First-principles data

At the AM05 level, Nb1 Pt3 in I4/mmm, #139 shows a density of states within about 0.4 eV of the Fermi level of 0.546 states/eV per atom.
According to r²SCAN+SOC, a neutral Sb interstitial (Sb(i)) in Al1 Sb4 Sn1 Zr10 in C2, #5 (simulation box of 32 atoms) has a density of states within about 0.4 eV of the Fermi level of 0.631 states/eV per atom.
At the HSE06+D3(BJ) level, a neutral vacant Se site (Va(Se)) (3-fold site) in Sb3 Se4 in R-3m, #166 (simulation box of 49 atoms) shows a density of states within about 0.4 eV of the Fermi level of 0.291 states/eV per atom.
According to v2-sregTM, Al1 Au1 Nb1 in P-6m2, #187 has a density of states within about 0.4 eV of the Fermi level of 0.620 states/eV per atom.
At the DFT (PBEsol) level, a neutral vacant Tl site (Va(Tl)) in Pr3 Tl1 in Pm-3m, #221 (simulation box of 32 atoms) shows a density of states within about 0.4 eV of the Fermi level of 5.518 states/eV per atom, a spin polarisation near the Fermi level of 78.75 % and a largest spin moment on one atom of 2.403 μB.
At the HSE12 level, Al1 Ba2 Sn3 Zn4 in P-4m2, #115 shows a density of states within about 0.4 eV of the Fermi level of 0.233 states/eV per atom.
According to TM, Cu1 S4 Se4 Zr4 in F-43m, #216 has a density of states within about 0.4 eV of the Fermi level of 0.315 states/eV per atom.
At the DFT (PBEsol) level, La8 P4 S1 Se2 in C2/m, #12 shows a density of states within about 0.4 eV of the Fermi level of 0.588 states/eV per atom, a shear modulus (Hill average) of 38.49 GPa, a Young's modulus (Hill average) of 97.70 GPa, an energy of mixing from La8P4S3 and La8P4Se3 in the C2/m structure of 6.302 meV/atom, a Poisson's ratio (Hill average) of 0.269 and a longitudinal speed of sound in a polycrystal of 4.651 km/s.
According to DFT (PBEsol), Ca at the Mg position (Ca(Mg)) (next to 3 Ag, 4 Au, 6 Mg and 1 Rh) in Ag1 Au2 Mg4 Rh1 in R-3m, #166 (1 of 16 replaced) has a density of states within about 0.4 eV of the Fermi level of 0.347 states/eV per atom.
According to HSE06 hybrid DFT, Al8 Ca1 Ni4 in C2/m, #12 has a density of states within about 0.4 eV of the Fermi level of 0.249 states/eV per atom.
At the BEEF-vdW level, Chevrel-phase LaMo6Se8 shows a density of states within about 0.4 eV of the Fermi level of 0.350 states/eV per atom.
According to r²SCAN+SOC, La at the Sr position (La(Sr)) in Ba5 Ca5 Sr2 in C2/m, #12 (1 of 6 replaced) has a density of states within about 0.4 eV of the Fermi level of 1.409 states/eV per atom.
According to optPBE-vdW, In at the Al position (In(Al)) in Al3 Au7 in P63mc, #186 (1 of 12 replaced) has a density of states within about 0.4 eV of the Fermi level of 0.285 states/eV per atom.
According to DFT-LDA, ZrSnSSe3 in P1 has a density of states within about 0.4 eV of the Fermi level of 0.337 states/eV per atom.
According to TASK, a neutral Ag antisite on the Ir site (Ag(Ir)) (14-fold site) in Ag1 Ir3 Sc4 in R-3m, #166 (simulation box of 32 atoms) has a density of states within about 0.4 eV of the Fermi level of 0.425 states/eV per atom.
At the r2SCAN meta-GGA level, a neutral vacant Sn site (Va(Sn)) in Pd6 Sn2 Te1 in P-62m, #189 (simulation box of 27 atoms) shows a density of states within about 0.4 eV of the Fermi level of 0.321 states/eV per atom.
At the r²SCAN+SOC level, BaAuCu in P-6m2 (remark: doubtful) shows a density of states within about 0.4 eV of the Fermi level of 0.395 states/eV per atom.
At the vdW-DF-C09 level, Mg substituting for Ti (site 2 of 2) in Ti4TaV3C4 in R3m (1 in 8) shows a density of states within about 0.4 eV of the Fermi level of 0.741 states/eV per atom.
According to DFT (PBEsol), Mn at the Cr position (Mn(Cr)) (9-fold site) in As1 Cr2 in P4/nmm, #129 (1 of 16 replaced) (remark: doubtful) has a density of states within about 0.4 eV of the Fermi level of 0.940 states/eV per atom, a spin polarisation near the Fermi level of -17.86 %, a net spin moment of the cell of 4.863 μB and a largest spin moment on one atom of 1.879 μB.
According to r2SCAN meta-GGA, a neutral vacant Ni site (Va(Ni)) (next to 3 Fe, 5 Ni and 4 Pt) in Fe2 Ni5 Pt4 in C2/m, #12 (simulation box of 33 atoms) has a density of states within about 0.4 eV of the Fermi level of 0.792 states/eV per atom, a spin polarisation near the Fermi level of -54.03 %, a net spin moment of the cell of 33.84 μB and a largest spin moment on one atom of 3.357 μB.
At the r2SCAN meta-GGA level, Cd at the Al position (Cd(Al)) (next to 4 Pt) in Al3 Cu1 Pt2 in P-4m2, #115 (1 of 12 replaced) shows a density of states within about 0.4 eV of the Fermi level of 0.367 states/eV per atom.
At the r2SCAN meta-GGA level, vanadium at the Ta position (site 1 of 2) in C7 Cr3 Ta4 in R3, #146 (1 of 8 replaced) shows a density of states within about 0.4 eV of the Fermi level of 0.316 states/eV per atom, a spin polarisation near the Fermi level of 12.87 %, a net spin moment of the cell of 13.75 μB and a largest spin moment on one atom of 2.322 μB.
According to r²SCAN+SOC, a neutral Ti antisite on the Pd site (Ti(Pd)) in N1 Pd1 Ti2 in R-3m, #166 (simulation box of 28 atoms) (remark: doubtful: the average over energy may be far from the value at the Fermi level itself, and can even change the other way) has a density of states within about 0.4 eV of the Fermi level of 0.649 states/eV per atom.
According to DFT (PBEsol), Ag2Fe2Rh8AlGa3 in I4/mmm has a density of states within about 0.4 eV of the Fermi level of 0.611 states/eV per atom, a spin polarisation near the Fermi level of -5.27 %, a shear modulus (Hill average) of 72.07 GPa, a Young's modulus (Hill average) of 194.0 GPa, a highest zone-centre vibration of the computed cell of 327.9 cm⁻¹ and a largest spin moment on one atom of 3.196 μB.
At the SOGGA level, In substituting for Ge (site 2 of 3) in SnGe3Si10 in R3m (1 in 9) shows a density of states within about 0.4 eV of the Fermi level of 0.095 states/eV per atom.
At the r2SCAN meta-GGA level, Pt at the Pd position (Pt(Pd)) in Co5 Pd1 in P-3m1, #164 (dopant: Pt, 25%) shows a density of states within about 0.4 eV of the Fermi level of 0.819 states/eV per atom, a spin polarisation near the Fermi level of -66.34 %, a net spin moment of the cell of 36.73 μB and a largest spin moment on one atom of 1.955 μB.
At the HSE06 hybrid DFT level, a neutral vacant Hf site (Va(Hf)) (site 1 of 2) in C1 Hf3 N4 Zr2 in C2/m, #12 (simulation box of 30 atoms) shows a density of states within about 0.4 eV of the Fermi level of 0.194 states/eV per atom.
At the WC level, S at the Se position (S(Se)) in Sc3 Se2 Si1 in Immm, #71 (dopant: S, 25%) shows a density of states within about 0.4 eV of the Fermi level of 0.355 states/eV per atom.
At the MS-PBEl level, Si at the P position (Si(P)) (next to 1 Al and 3 Ga) in Al3 Ga2 N3 P2 in R3m, #160 (1 of 8 replaced) shows a density of states within about 0.4 eV of the Fermi level of 0.096 states/eV per atom.
According to r2SCAN meta-GGA, W at the Nb position (W(Nb)) in B1 Nb2 Ru6 in Fm-3m, #225 (1 of 8 replaced) (remark: doubtful: the average over energy may be far from the value at the Fermi level itself, and can even change the other way) has a density of states within about 0.4 eV of the Fermi level of 0.627 states/eV per atom.
According to DFT-LDA, a neutral vacant Ca site (Va(Ca)) (site 1 of 2) in Ca1 Ge1 Zn1 in P-6m2, #187 (simulation box of 36 atoms) (remark: doubtful: the average over energy may be far from the value at the Fermi level itself, and can even change the other way) has a density of states within about 0.4 eV of the Fermi level of 0.318 states/eV per atom.
At the DFT-LDA level, Au substituting for Pt (next to 6 Mg and 3 Sc) in MgScPt in P31m (1 in 18) shows a density of states within about 0.4 eV of the Fermi level of 0.791 states/eV per atom.